Calculated properties

ordered Zr₁.₅Ti₀.₅MoN₃ (space group P-1), neutral Mo_Zr defect (site 2 of 2), 36-atom cell, from the pure elements by r2SCAN meta-GGA → E_form 2.6 eV
ordered TiMo₄Ge₁.₅Si₁.₅ (space group P1), neutral v_Ge defect (next to 2 Ge and 8 Mo), 32-atom cell, from the pure elements by DFT (PBEsol) (remark: doubtful: it relaxed to a cell whose proportions differ from the given one's by over 8%) → E_form 1.0 eV
ordered HfSe₁.₇₅Te₀.₂₅ (space group P3m1), neutral v_Se defect (site 7 of 7), 36-atom cell, from the pure elements by rev-vdW-DF2 → E_form 3.7 eV
ordered HfS₀.₂Se₁.₈ (space group P3m1), neutral Oᵢ defect, 45-atom cell, from the pure elements by MACE-MPA-0+D3(BJ) (machine-learned potential) → E_form -2.1 eV